{"formula": "Hf2Si2O5N2 glass", "case": "reaction Hf-N + NH3 → Hf-NH2 + H-N of one molecule with one Hf-N bond, at one 2.01 Å bond picked for a low transition state and for a low product, with the attacked Hf bonded to 4 O and 2 N, and the leaving N to 2 Si and 1 Hf at angles of 121° and 138° to the bond", "xc": "rev-vdW-DF2 on r2SCAN+rVV10 geometries", "remark": "barely checked against measurements; a learned potential made the glass; other bonds change too; probably about 0.2 eV too low, to judge by coupled cluster on molecules; the search is unsure in glasses with a metal; includes the molecule's move from another atom, where it may react more easily; the attacked bond doesn't fully break; a higher saddle may lie on the way", "activation barrier (from the molecule's lowest state beside the bond) [eV]": 1.15}
{"formula": "amorphous InGaZnO4 (cooled at 270 K/ps)", "case": "O atom (bonded to 1 In, 2 Ga and 1 Zn; 3.07 Å from the defect) at an O vacancy holding one H (charge +1; as H on metal; the missing O was bonded to 1 In, 1 Ga and 1 Zn; nearest metals Ga at 2.0 Å, In at 2.1 Å, Zn at 2.7 Å, In at 3.1 Å and Ga at 3.4 Å)", "xc": "LAK on r2SCAN geometries", "remark": "such values missed their lab check; a learned potential made the glass", "quadrupole coupling C_Q of ¹⁷O [MHz]": -1.99}
{"formula": "substrate-free MoS2 monolayer with sulfur vacancies on 1/16 of its top-face S sites and adsorbed HF", "case": "coverage 0.72 per nm², intact", "xc": "r2SCAN+rVV10", "shortest nonbonded distance from adsorbate H to surface Mo [Å]": 3.04, "largest change in F-H bond length on adsorption [Å]": 0.013}
{"formula": "N-doped amorphous Ga-Zn-O (one N_O, Ga:Zn = 5:1)", "case": "at an O site originally bonded to Ga at 1.79 Å, Ga at 1.88 Å, Ga at 1.91 Å", "xc": "r²SCAN", "remark": "a learned potential made the glass; not checked against measurements, and a related check on crystals missed; one site in one model", "transition level above valence band (+1/-1) [eV]": 0.56}
{"formula": "substitutional F_O defect at the (010) 180° domain wall of Pca2_1 HfO2", "case": "with the tetragonal pattern kept and the polar layers in register, charge +1, defect at (0.25, 0.25, 0.25) of the non-polar parent's cell, 4-fold O site, one defect per 53 Å² of wall, wall moving with oxygen staying in its cation tetrahedron", "xc": "PBEsol on r2SCAN+rVV10 geometries", "remark": "not checked against measurements; uncorrected for its images' field, which can attract the wall", "barrier for the wall to step through the defect (easier direction) [eV]": 0.016, "barrier for the wall to step through the defect (harder direction) [eV]": 0.421, "highest overall climb for the wall to pass the defect (easier direction) [eV]": 0.738, "highest overall climb for the wall to pass the defect (harder direction) [eV]": 0.739}
{"formula": "clean ruthenium (0001) surface", "case": "reaction Mo(cht)(CO)3 → C10H7MoO3* + H* (by C-H scission; Mo(cht)(CO)3 = tricarbonyl(cycloheptatriene)molybdenum), 1.01 nm² cell", "xc": "r2SCAN+rVV10", "Bader charge of the reacting C atom at the transition state [e]": -0.25, "Bader charge of the reacting H atom at the transition state [e]": -0.05}
{"formula": "alpha-molybdenum disilicide", "sg": "No. 139", "xc": "r2SCAN + Boltzmann transport with electron-phonon scattering", "remark": "this method missed its lab check on Hall coefficients for a constant mean free path", "ordinary weak-field Hall coefficient at 295 K (negative if electron-like) (field along a) [×10⁻¹⁰ m³/C]": -4.78, "ordinary weak-field Hall coefficient at 295 K (negative if electron-like) (field along c) [×10⁻¹⁰ m³/C]": 59.0, "ordinary weak-field Hall coefficient at 295 K (negative if electron-like) (averaged over directions) [×10⁻¹⁰ m³/C]": 16.5, "phonon-limited Hall mobility at 295 K (from the means over directions) [cm²/(V s)]": 110}
{"formula": "RhH(CO)* dissociation to Rh(CO)* + H* at the (111) surface of rhodium", "xc": "harmonic transition-state theory on optB88-vdW//rev-vdW-DF2", "remark": "the same calculation in rev-vdW-DF2 missed its lab check on barriers", "log10 of the forward rate constant in s⁻¹ (200 °C)": 11.7, "log10 of the forward rate constant in s⁻¹ (300 °C)": 12.1, "log10 of the forward rate constant in s⁻¹ (400 °C)": 12.4, "log10 of the backward rate constant in s⁻¹ (300 °C, per site at unit coverages)": 11.5}
{"formula": "non-crystalline In-Zn oxide of metal composition In:Zn = 2:1", "case": "O atom (bonded to 4 In; 3.06 Å from the defect) at an O vacancy holding one H (charge +1; as H on metal; the missing O was bonded to 4 In; nearest metals In at 2.1 Å, In at 2.2 Å, In at 2.6 Å, In at 3.0 Å and In at 3.5 Å)", "xc": "r²SCAN", "remark": "such values missed their lab check; a learned potential made the glass", "quadrupole coupling C_Q of ¹⁷O [MHz]": -2.13, "field-gradient asymmetry η": 0.50}
{"formula": "(101)-oriented α-cristobalite SiO2 with 4.9 single surface silanol groups per square nanometer", "case": "etch step (*O)2ZrF2 + HCl(g) → (*O)ZrClF2···*OH (HCl adding across the Zr-O back bond; once the site has reacted with 1 HF; Zr in place of the reacting Si atom; the site also has a dative bond to *OH), 1.63 nm² cell", "xc": "r2SCAN+rVV10", "calculated gap of the thin slab with its surface states (before the step) [eV]": 6.18, "calculated gap of the thin slab with its surface states (at the transition state) [eV]": 5.80, "calculated gap of the thin slab with its surface states (with the products adsorbed) [eV]": 5.51}
{"formula": "Rb + Tc system (two neutral atoms in free space)", "case": "lowest electronic state found, classical scattering by the repulsive part of the potential, by centre-of-mass energy", "xc": "scalar-relativistic ωB97M-V", "remark": "not checked against measurements", "momentum-transfer cross section (at 100 eV) [Å²]": 4.78, "momentum-transfer cross section (at 300 eV) [Å²]": 3.05, "momentum-transfer cross section (at 1000 eV) [Å²]": 1.66, "momentum-transfer cross section (at 3000 eV) [Å²]": 0.862}
{"formula": "Si(110):H (1 H per top Si)", "case": "etch step (*Si)(*SiH)SiF2 + HCl(g) → (*Si)SiClF2 + *SiH2 (HCl breaking the Si-Si chain bond; once the site has reacted with 1 HF), 1.25 nm² cell", "xc": "HSE06-D3(BJ)//r2SCAN+rVV10", "remark": "not checked against measurements", "adsorption energy before reaction (negative if bound) [eV]": -0.22, "reaction energy (from the separated reactants to the product) [eV]": 0.00, "reaction energy (from the separated reactants to the product, at the best site found) [eV]": -0.15}
{"formula": "anatase TiO2 with 2 Y for Ti and 2 Cl for O in 8 formula units", "case": "lowest arrangement found, stress-free, space group P-1", "xc": "DD-PBE0 on r2SCAN+rVV10 geometries", "remark": "not checked against measurements; functionals give different forms of the anatase cell", "calculated band gap [eV]": 4.31}
{"formula": "gas-phase dissociative electron attachment e⁻ + dmbd → CH3C(CH2)C(CH2)2⁻ + H", "case": "parent molecule: 2,3-dimethyl-1,3-butadiene", "xc": "PBE0-D3(BJ)//ωB97X-D3(BJ)", "remark": "not checked against measurements", "thermochemical threshold energy at 0 K [eV]": 3.12}
{"formula": "B on P's site in free-standing monolayer phosphorene", "xc": "HSE06", "remark": "a charge is only barely stable", "most stable charge with Fermi level in mid gap [e]": 0.00, "highest stable charge [e]": 0.00, "lowest stable charge [e]": -1}
{"formula": "zinc-blende InP", "sg": "F-43m", "case": "Al migration by the vacancy mechanism, path: the lowest for long-range travel, on In's site, paired with a vacancy of In, charge -3", "xc": "r²SCAN", "migration barrier [eV]": 2.17}
{"formula": "aqueous ring-opening hydrolysis of Si(OH)2NH(SiH2NH)2 (a cluster representing silicon nitride) via H3PO4-assisted Si–N cleavage at Si(OH)2-NH", "case": "3 further explicit waters, etchant at 1 mol/L, associative path", "xc": "ωB97M-V/SMD//B3LYP-D4", "remark": "this method missed its lab check; in ωB97M-V/SMD it lies below a neighboring minimum, so is no barrier from that side", "Gibbs energy of the second transition state relative to the separated reactants (H transfer, 25 °C) [kJ/mol]": 16.7}
{"formula": "wurtzite cadmium sulfide", "sg": "No. 186", "case": "As_Cd", "xc": "r2SCAN+rVV10 with HSE06 band edges", "remark": "such peaks were too low in GaN", "emission peak if radiative (hole capture at charge 0) [eV]": 0.95}
{"formula": "gaseous GeCl2(NH3)⁻", "case": "doublet, in loosely held pieces, anion of: amminedichlorogermanium", "xc": "ωB97X-D3(BJ)", "zero-point energy [eV]": 1.032, "lowest harmonic wavenumber [cm-1]": 33, "highest harmonic wavenumber [cm-1]": 3586}
{"formula": "gaseous SbH2F", "case": "name: fluorodihydridoantimony", "xc": "r2SCAN-D4//ωB97X-D3(BJ)", "remark": "not checked against measurements", "vertical ionization energy [eV]": 10.19, "adiabatic ionization energy (the cation is rearranged) [eV]": 9.36, "adiabatic electron affinity [eV]": 0.49, "anion vertical detachment energy [eV]": 1.93}
{"formula": "NH2/NH-terminated amorphous Si3N4 (4.3 NH2/nm², 4.3 NH/nm²)", "case": "reaction phenol → OPh* + H* (by O-H scission, opening one of the surface's Si-N bonds), 1.16 nm² cell", "xc": "r2SCAN+rVV10", "remark": "this method missed its lab check on barriers; its edge-sharing tetrahedra may be unusually reactive; one patch of a glass that a learned potential made; the slab has a lower form", "activation barrier (from the adsorbed state) [eV]": 1.20, "transition-state energy (relative to the separated reactants) [eV]": 0.10}
{"formula": "a-InGaZnO (In:Ga:Zn = 1:1:2)", "case": "O atom (bonded to 2 In and 1 Ga at 1.83 to 2.21 Å), defect-free, quenched sample 6", "xc": "LAK on r2SCAN geometries", "remark": "such values missed their lab check; a learned potential made the glass", "quadrupole coupling C_Q of ¹⁷O [MHz]": 5.26}
{"formula": "P4mm BaTiO3(001) slab between two RuO2-terminated SrRuO3(001) electrodes held at the same potential", "case": "17 cation planes thick, ending in BaO, cubic perovskite SrRuO3 strained to fit the film, abrupt single-domain model, with Ca in place of all the outermost cations at its top interface, at the bottom electrode", "xc": "spin-polarized r2SCAN+rVV10 on geometries relaxed without spin", "remark": "the same calculation in r2SCAN+rVV10 missed its lab check; sensitive to spin; a band edge is near the Fermi level in r2SCAN+rVV10, so carriers may spill into the film; includes any change in the interface's bonding", "change in the electron barrier on polarization switching (pointing away from the electrode minus toward it) [eV]": 0.75}
{"formula": "gaseous MoF6", "case": "10 Pa in 100 Pa of N2", "xc": "unimolecular rate theory on CCSD(T)//PBE0-D3(BJ)", "remark": "the same calculation in ωB97M-V missed its lab check on main-group rates", "log10 of an upper bound on the total one-step unimolecular decomposition rate in s⁻¹ (100 °C)": -30.2, "log10 of an upper bound on the total one-step unimolecular decomposition rate in s⁻¹ (200 °C)": -19.9, "log10 of an upper bound on the total one-step unimolecular decomposition rate in s⁻¹ (300 °C)": -13.2, "log10 of an upper bound on the total one-step unimolecular decomposition rate in s⁻¹ (400 °C)": -8.6, "temperature at which an upper bound on the total one-step unimolecular decomposition rate reaches 0.01 s⁻¹ [°C]": 650}